[PBEsol at r2SCAN's lattice] ordered Hf0.5Zr0.5O2 (Pc, #7), N_O defect, polar orthorhombic phase, Hf and Zr in alternate (001) planes, charge +3, at a 3-fold site of O, C1 symmetry, local vibrational mode: the 2nd highest of 2, mainly a stretch of O-N (remark: its lab check passed, but had no case like this; the structure may be metastable in r2SCAN; may lie within the host's longitudinal optical band): harmonic frequency = 810 cm-1
[r2SCAN+rVV10] H-saturated Si(100)-2×1 (two H per dimer, one on each Si), loss peak (mostly the Si-H stretch of SiH bonded to three Si) in the infrared difference spectrum (after less before, reacting groups only, field normal to the surface, 20 cm-1 line width) of the step Si-H* + BCl3 → Si-BCl2* + HCl, 1.2 nm² surface cell (remark: the product may have lower forms): harmonic vibrational frequency = 2156 cm-1
[rev-vdW-DF2] clean GaN(10-10), band of the torsion of OH bonded to Ga (one mode per cell) at the reacting site after the step H2O(g) → OH* + H* (at two bonded surface atoms (bare Ga and bare N)), 1.3 nm² cell (remark: the product may have lower forms): harmonic vibrational frequency = 438 cm-1
[ωB97X-D3(BJ)] gaseous BFI, name: fluoroiodoboron: harmonic frequency 1 of 3 (lowest to highest) = 272 cm-1, harmonic frequency 2 of 3 (lowest to highest) = 588 cm-1, harmonic frequency 3 of 3 (lowest to highest) = 1336 cm-1
[ωB97X-D3(BJ)] gaseous RuO2⁻, doublet, anion of: ruthenium dioxide: harmonic frequency 1 of 3 (lowest to highest) = 179 cm-1, harmonic frequency 2 of 3 (lowest to highest) = 921 cm-1, harmonic frequency 3 of 3 (lowest to highest) = 972 cm-1
[PBEsol] a-SiO2 surface at a coverage of 4.1 OH/nm², band of the Si-O stretch of OH bonded to Si (mixed with the motion of the slab's own bonds; the higher in wavenumber of 2 such; one mode per cell) at the reacting site before the step O-H* + Si2Cl6 → O-Si(SiCl3)Cl2* + HCl (SiCl3 = trichlorosilyl), 1.5 nm² surface cell (remark: such values missed their lab check in r2SCAN+rVV10; one small patch, and a learned potential made the glass): harmonic vibrational frequency = 944 cm-1
[RPBE at r2SCAN's lattice] beta-Ga2O3 (C2/m, #12), F_O-H_i complex, charge 0, at a 3-fold site of O, C1 symmetry, local vibrational mode: the 2nd highest of 3, mainly a stretch of Ga-H: harmonic frequency = 1338 cm-1
[ωB97X-D3(BJ)] gaseous PdBr2⁺, doublet, rearranged, cation of: palladium dibromide: harmonic frequency 1 of 3 (lowest to highest) = 82 cm-1, harmonic frequency 2 of 3 (lowest to highest) = 153 cm-1, harmonic frequency 3 of 3 (lowest to highest) = 337 cm-1
[RPBE] 2H-MoS2, Cl_S-H_i complex, 2H polytype, at the measured lattice, charge 0, Cs symmetry, local vibrational mode: the 2nd highest of 5, a bend or wag of H across its bonds to Mo and Cl: harmonic frequency = 703 cm-1
[ωB97X-D3(BJ)] gaseous AlH2Cl⁻, doublet, anion of: chlorodihydridoaluminium: harmonic frequency 1 of 6 (lowest to highest) = 390 cm-1, harmonic frequency 2 of 6 (lowest to highest) = 517 cm-1, harmonic frequency 3 of 6 (lowest to highest) = 618 cm-1, harmonic frequency 4 of 6 (lowest to highest) = 747 cm-1, harmonic frequency 5 of 6 (lowest to highest) = 1717 cm-1, harmonic frequency 6 of 6 (lowest to highest) = 1721 cm-1
[r2SCAN] beta-N4Si3 (P6_3/m, #176), C_Si-C_Si complex, charge -2, Cs symmetry, local vibrational mode: the 2nd highest of 3 found about its light atoms, in a phonon gap (remark: its lab check passed, but had no case like this; further local modes may be missing): harmonic frequency = 789 cm-1, vibrational wavenumber in the harmonic approximation using a cell with 84 sites and a single k point = 780 cm-1, harmonic frequency with both ¹²C atoms of the defect replaced by ¹³C = 781 cm-1
[PBEsol at r2SCAN's lattice] 4H-CSi (P6_3mc, #186), O_C-O_C complex, 4H polytype, charge 0, C1 symmetry, local vibrational mode: the 2nd highest of 2, in a phonon gap (remark: its lab check passed, but had no case like this): harmonic frequency = 656 cm-1